Computed values

* ε-ZrH₂, r2SCAN structure: LAK ballistic-limit conductance per cross-sectional area, current crossing the (001) plane 0.399 ×10¹⁵ S/m², ballistic-limit conductance per cross-sectional area, current crossing the (100) plane 0.392 ×10¹⁵ S/m², ballistic-limit conductance per cross-sectional area, current crossing the (110) plane 0.374 ×10¹⁵ S/m², ballistic-limit conductance per cross-sectional area, current crossing the (101) plane 0.395 ×10¹⁵ S/m², ballistic-limit conductance per cross-sectional area, current crossing the (111) plane 0.388 ×10¹⁵ S/m²
* CaTiO₃ with the perovskite structure, (001) film at -2% biaxial strain, space group Pm, pseudocubic axes a ≤ b: DFT (PBEsol) (remark: not checked against measurements; the cell is polar, so this may be a frozen ferroelectric's response) ionic polarisation using formal charges 15.6 μC/cm2
* InGaZnO₄ in the amorphous phase, Ga atom (bonded to 5 O; to 4 O without the defect; 3.48 Å from the defect) at an O vacancy (charge +2; the missing O was bonded to 1 In and 3 Zn; nearest metals Zn at 2.0 Å, In at 2.2 Å, Zn at 2.4 Å, Zn at 2.7 Å and Zn at 3.3 Å): r2SCAN meta-GGA (remark: such values missed their lab check; a learned potential made the glass; includes a lasting rearrangement of the glass; the sign means little, as η is near 1) ⁷¹Ga quadrupolar coupling constant C_Q -15.9 MHz, electric-field-gradient (EFG) asymmetry η 0.91
* 4H-SiC [P6₃mc, hexagonal], vanadium on the silicon site adjacent to hydrogen at an interstitial site, 4H polytype, charge +1, C1 but nearly Cs symmetry: PBEsol at r2SCAN's lattice H-C bond distance at the defect site 1.119 angstrom
* the reaction Al(N(CH3)2)(acac)* → Al(N(CH3)2)* + acac* on Al/Sc-terminated Al3Sc(111), acac: acetylacetonate: optB88-vdW//rev-vdW-DF2 (remark: this method puts whole depositions too far uphill) Δ_rE for separately adsorbed species 0.48 eV
* Ge–Si bond cleavage in GeH(SiH₃)F-SiH₃ (a cluster model of SiGe) by F⁻ in aqueous solution, 3 further explicit waters, etchant at 1 mol/L, an alternative to the lowest path found, direct path with no adduct: LC-ωPBE-D3(BJ)/SMD//B3LYP-D4 (remark: this method missed its lab check; rough, as a constrained structure stands in for a saddle; ωB97M-V's barriers for Ge and SiGe are far above those from measured etch rates) overall free-energy barrier ΔG‡ (25 °C, largest climb from the reactants or any earlier minimum) 160.3 kJ mol⁻¹
* SiO adsorbed on Si-terminated Mo5Si3(110): detailed balance with unit sticking on optB88-vdW//rev-vdW-DF2 (remark: the same calculation in rev-vdW-DF2 missed its lab check on binding energies) log10(k_d/s⁻¹) for desorption at 200 °C -6.5, log10(k_d/s⁻¹) for desorption at 300 °C -2.5, log10(k_d/s⁻¹) for desorption at 400 °C 0.3
* BC on the Al-terminated (110) surface of Al₃Ti: r2SCAN+rVV10//rev-vdW-DF2 (remark: the same calculation in rev-vdW-DF2 missed its lab check) E_form (ref. BH₃(g), CH₄(g), H₂(g)) 0.95 eV
* Pca2₁ Hf₀.₅Zr₀.₅O₂ with 6.25% Gd on cation sites, compensated by vacancies on 1.56% of O sites, (001) film at -2% biaxial strain, one quasi-random Hf15Zr15Gd2O63 cell, lowest unconstrained path found for polarization reversal in 32 formula units: r2SCAN+rVV10 (remark: not checked against measurements; the path passes a structure below both polar states) activation barrier for ferroelectric switching 28.9 meV per formula unit
* cubic W [Im-3m, cubic], Hᵢ migration: PBEsol on rescaled r2SCAN geometries (remark: the same calculation in r2SCAN missed its lab check on activation energies) migration barrier for 3D diffusion without ZPE correction 0.21 eV, 3D diffusion barrier with r2SCAN zero-point correction 0.17 eV
* InCl₃ adsorbate on NH₂/NH-terminated β-Si₃N₄(0001) (6.0 NH₂ nm⁻², 6.0 NH nm⁻²), coverage 0.67 per nm², intact: HSE06-D3//r2SCAN+rVV10 (remark: not checked against measurements; counts from the monomer, though the vapour can be largely dimers) ΔE_ads (negative means binding) -2.18 eV
* clean (001) surface of C54-type TiSi₂, reaction [C4H9S]* + MoCl5 → Cl* + [C4H9S]MoCl4 at a full inhibitor layer of butanethiol (bound by BuSH → C4H9S* + H*; 5.1 per nm²), less one molecule per cell,, 1.57 nm² cell: rev-vdW-DF2//r2SCAN+rVV10 (remark: not checked against measurements; the slab has a lower form) reaction energy between isolated reactants and isolated products 0.18 eV
* an 8-layer stack of MoSe2 in AbA BcB CaC AbA BcB CaC AbA BcB stacking, sites lettered from the bottom, anions in capitals: r2SCAN+rVV10 unit-cell parameter frozen at the single-layer value 3.302 angstrom, electrostatic potential difference (vacuum above minus vacuum below) -347.4 mV, 2D sheet polarization normal to the plane (positive toward the top) -3.076 pC/m
* gas-phase dissociative electron attachment e⁻ + InMe2(AsH3) → InMe2⁻ + AsH3: B2GP-PLYP-D3(BJ)//ωB97X-D3(BJ) (remark: not checked against measurements) 0 K thermochemical threshold energy -1.01 eV
* gaseous AlH2Me, name: dihydrido(methyl)aluminium: binary-encounter-Bethe (BEB) theory on Hartree-Fock orbitals with an ωB97M-V threshold (remark: not checked against measurements) total cross section for ionization by electron impact at 12 eV 0.285 Å², total cross section for ionization by electron impact at 15 eV 1.15 Å², total cross section for ionization by electron impact at 20 eV 3.13 Å², total cross section for ionization by electron impact at 30 eV 5.49 Å², total cross section for ionization by electron impact at 50 eV 7.00 Å², total cross section for ionization by electron impact at 70 eV 7.09 Å²
* OH-terminated amorphous Al₂O₃ (7.2 OH nm⁻²), reaction O-H* + PCl3 → O-PCl2* + HCl, 1.11 nm² cell: r2SCAN+rVV10 (remark: this method missed its lab check on barriers; a lower path may exist; one patch of a glass that a learned potential made; other bonds change too; the slab has a lower form) TS energy relative to separated reactants 0.03 eV
* gas-phase dissociative electron attachment e⁻ + NiF(acac) → Ni(acac)⁻ + F, acac: acetylacetonato: B2GP-PLYP-D3(BJ)//ωB97X-D3(BJ) (remark: not checked against measurements) 0 K thermochemical threshold energy 3.92 eV
* amorphous multicomponent oxide with In, Ga and Zn cations in a mole ratio of 5:1:6, Zn atom (bonded to 3 O and 1 H; to 4 O without the defect; 1.65 Å from the defect) at an O vacancy holding one H (charge -1; as H on metal; the missing O was bonded to 2 In and 2 Zn; nearest metals Zn at 2.0 Å, Zn at 2.1 Å, In at 2.1 Å, In at 2.3 Å and In at 3.7 Å): r2SCAN meta-GGA (remark: such values missed their lab check; a learned potential made the glass; metals trap two of the electrons, and in HSE06 such forms are almost never as stable as charge +1; includes a lasting rearrangement of the glass) ⁶⁷Zn quadrupolar coupling constant C_Q 25.0 MHz, electric-field-gradient (EFG) asymmetry η 0.85
* regular Si-O bond near the interface of Al2O3 on Si(001), 0.0 Å into the Si from interface 1, the upper (001) face of Si against Al2O3, total charge 0, reaction: Si-O + H2 → Si-H + H-O: HISS + transition-state theory with a kT/h prefactor (remark: one path at one site in one model; not checked against measurements) log10 k_f (k_f in s⁻¹, ZPE-corrected) at 125 °C -19.7, log10 k_f (k_f in s⁻¹, ZPE-corrected) at 400 °C -6.1, log10 of the ZPE-corrected reverse rate constant in s⁻¹ at 125 °C 5.1, log10 of the ZPE-corrected reverse rate constant in s⁻¹ at 400 °C 8.5
* tetragonal P4mm PbTiO₃(001) slab between two Rh-terminated RhAl(001) contacts held at the same potential, 16 cation planes thick, ending in TiO2 below and PbO above, CsCl-type RhAl strained to fit the film, abrupt single-domain model, polarized toward the top interface: LDA on r2SCAN+rVV10 geometries (remark: not checked against measurements; the electrode is strained by up to 7.8%) through-thickness electric field in the film (positive along P, negative against it) -0.9 MV/cm
* adsorbed Mo(C₆H₆)₂ on the Si₀.₅Ge₀.₅(100)-2×1 surface with singly H-terminated dimers (one H per dimer atom), coverage 0.82 per nm², intact: r2SCAN+rVV10 (remark: not checked against measurements; the gap nearly closes, so it's sensitive to the cell and method; one random arrangement of the alloy) ΔE_ads (negative means binding) -0.60 eV
* H-terminated Si(110) (one H per top-layer Si atom), methylsilane adsorbed, 1.25 nm² cell, gas at 10 Pa: transition-state theory on rev-vdW-DF2//r2SCAN+rVV10 (remark: not checked against measurements) log10(equilibrium coverage) of the molecularly adsorbed species at 250 °C, as a fraction of sites and with reactions neglected -9.0
* isolated slab with 8 metal-atom layers built from bulk ferroelectric Pca21 ZrO₂ in the (101) orientation, polar axis c, 1×2 cell, with 3 × (OH⁻ added on the positive face and H⁺ added on the negative face) per 74 Å² cell: r2SCAN+rVV10 (remark: not checked against measurements) out-of-plane distance between metal-ion layers 1 and 2, numbered from the positively poled face 1.744 angstrom, out-of-plane distance between metal-ion layers 2 and 3, numbered from the positively poled face 1.776 angstrom, out-of-plane distance between metal-ion layers 3 and 4, numbered from the positively poled face 1.807 angstrom, out-of-plane distance between metal-ion layers 4 and 5, numbered from the positively poled face 1.840 angstrom, out-of-plane distance between metal-ion layers 5 and 6, numbered from the positively poled face 1.788 angstrom, out-of-plane distance between metal-ion layers 6 and 7, numbered from the positively poled face 1.894 angstrom
* HF on the bare NiAl(110) surface, coverage 1.08 per nm², intact: vdW-DF2 (remark: the same calculation in r2SCAN+rVV10 missed its lab check) ΔE_ads (negative means binding) -0.21 eV